First-principles data

- Y2Cu2O2(OH)SeS (R-3m), (0001) surface: r2SCAN+D4 work function 1.65 eV